Simulation summary

When HgLi₂SSe₃Si (Cm) is calculated with PET-MAD-S 1.6 (machine-learned potential), the formation energy from the elements is -0.89 eV/atom.

Measurements on PtTe2 (P-3m1) find a formation enthalpy of -14 kcal/mol (298 K). We ran LDA on platinum ditelluride (PtTe₂) (Pa3̄) (remark: doubtful: it includes the strain energy of another functional's geometry) and found that its formation energy from the elements is -0.29 eV/atom.